Calculated properties

According to HSE06 on r²SCAN geometries, a Ga atom (bonded to 4 O; 2.41 Å from the defect) at interstitial H (charge -1; as a hydroxyl; nearest metals Ga at 2.4 Å, In at 2.6 Å, In at 2.7 Å, Ga at 2.7 Å and Ga at 2.9 Å) in InGaZnO4 (amorphous, low density, 5.53 g/cm³) (remark: such values missed their lab check; a learned potential made the glass; metals trap two of the electrons, and in HSE06 such forms are almost never as stable as charge +1) has a ⁷¹Ga quadrupolar coupling constant C_Q of 17.4 MHz.